With PET-OMat-S (machine-learned potential), we obtain for AlB2-type ScZn₂ (-3% equibiaxial strain in (0001), other strain components zero) (remark: without LO-TO splitting) a highest phonon wavenumber at q = 0 (without LO–TO splitting) of 247 cm-1.

Calculations on W₂Cr₃Fe (Amm2, #38) with r²SCAN yield a density of states N(E) averaged over approximately EF ± 0.2 eV of 0.716 states/eV per atom, a spin polarisation near the Fermi level of 28.72 % and a largest on-site spin moment of 2.396 μB.